Cu4NiGe2S7 [C2] | r2SCAN | logarithmic volume derivative of the magnetic moment 0.37 | hydrostatic bulk modulus 82.0 GPa
V12Ga3Sn intermetallic [#47] | r2SCAN | logarithmic volume derivative of the magnetic moment 5.12 | hydrostatic bulk modulus 135 GPa
Y2MgNi9 intermetallic [#160] | r2SCAN | logarithmic volume derivative of the magnetic moment 1.56 | hydrostatic bulk modulus 147 GPa
TaFeGe [Pnma] | r2SCAN | logarithmic volume derivative of the magnetic moment 1.24 | hydrostatic bulk modulus 184 GPa
gadolinium ruthenium germanide (GdRuGe) [#62] | r2SCAN | logarithmic volume derivative of the magnetic moment 0.08 | hydrostatic bulk modulus 126 GPa
V2Mn3Al intermetallic [#65] | r2SCAN | logarithmic volume derivative of the magnetic moment 1.21 | hydrostatic bulk modulus 103 GPa
C36 Fe2Sc | r2SCAN | logarithmic volume derivative of the magnetic moment 0.91 | hydrostatic bulk modulus 114 GPa
DyFe2Ge2 [I4/mmm] | r2SCAN (remark: 4f moments left out) | logarithmic volume derivative of the magnetic moment 0.55 | hydrostatic bulk modulus 117 GPa
Nb6WMn intermetallic [#139] | r2SCAN | logarithmic volume derivative of the magnetic moment 2.53 | hydrostatic bulk modulus 166 GPa
Ti3Ag4 intermetallic [#139] | r2SCAN | logarithmic volume derivative of the magnetic moment 2.12 | hydrostatic bulk modulus 124 GPa
Sc3Zr2In3 intermetallic [#71] | r2SCAN | logarithmic volume derivative of the magnetic moment 3.43 | hydrostatic bulk modulus 78.5 GPa
Ba3BiFe2O9 [P-3m1] | r2SCAN+U | logarithmic volume derivative of the magnetic moment 0.15 | hydrostatic bulk modulus 143 GPa
Sc4CuAl [Cm] | r2SCAN | logarithmic volume derivative of the magnetic moment 0.19 | hydrostatic bulk modulus 69.4 GPa
Zr2FePd intermetallic [#123] | r2SCAN | logarithmic volume derivative of the magnetic moment 2.02 | hydrostatic bulk modulus 133 GPa
Ba4Ag2In [R-3m] | r2SCAN | logarithmic volume derivative of the magnetic moment 0.59 | hydrostatic bulk modulus 18.8 GPa
Ti6ZnSb [Pm-3] | r2SCAN | logarithmic volume derivative of the magnetic moment 3.55 | hydrostatic bulk modulus 113 GPa
tantalum manganese silicide (Ta2Mn3Si) [#194] | r2SCAN | logarithmic volume derivative of the magnetic moment 2.30 | hydrostatic bulk modulus 201 GPa
Sr4In3Sn intermetallic [#25] | r2SCAN | logarithmic volume derivative of the magnetic moment 0.34 | hydrostatic bulk modulus 30.5 GPa
barium gold phosphide (Ba8Au2P) [#12] | r2SCAN | logarithmic volume derivative of the magnetic moment 0.73 | hydrostatic bulk modulus 16.2 GPa
MnSrOS [#36] | r2SCAN | logarithmic volume derivative of the magnetic moment 0.18 | hydrostatic bulk modulus 64.3 GPa
Ti5Zn4Ga [P4/mmm] | r2SCAN | logarithmic volume derivative of the magnetic moment 0.74 | hydrostatic bulk modulus 117 GPa
SrAg3Ni4O12 [Im-3] | r2SCAN+U | logarithmic volume derivative of the magnetic moment 2.36 | hydrostatic bulk modulus 172 GPa
gadolinium ruthenium boride (GdRu4B4) [#142] | r2SCAN | logarithmic volume derivative of the magnetic moment 0.04 | hydrostatic bulk modulus 255 GPa
iron nickel silicide (Fe5NiSi2) [#115] | r2SCAN | logarithmic volume derivative of the magnetic moment 1.06 | hydrostatic bulk modulus 190 GPa
Ti6Al7 intermetallic [#166] | r2SCAN | logarithmic volume derivative of the magnetic moment 12.4 | hydrostatic bulk modulus 114 GPa
chromium palladium sulfide (CrPd5S) [#123] | r2SCAN | logarithmic volume derivative of the magnetic moment 0.36 | hydrostatic bulk modulus 157 GPa
niobium vanadium sulfide (NbVS2) [#62] | r2SCAN | logarithmic volume derivative of the magnetic moment 5.21 | hydrostatic bulk modulus 88.4 GPa
InCrZrS3 [Cmcm] | r2SCAN | logarithmic volume derivative of the magnetic moment 0.33 | hydrostatic bulk modulus 38.1 GPa
Cr5Se6S2 [P-3m1] | r2SCAN | logarithmic volume derivative of the magnetic moment 0.43 | hydrostatic bulk modulus 54.4 GPa
La3Ni2Pt7 intermetallic [#166] | r2SCAN | logarithmic volume derivative of the magnetic moment 1.81 | hydrostatic bulk modulus 161 GPa
MoCrC [P21/c] | r2SCAN | logarithmic volume derivative of the magnetic moment 3.28 | hydrostatic bulk modulus 199 GPa
Y2ZnSi [P21/m] | r2SCAN | logarithmic volume derivative of the magnetic moment -0.80 | hydrostatic bulk modulus 75.9 GPa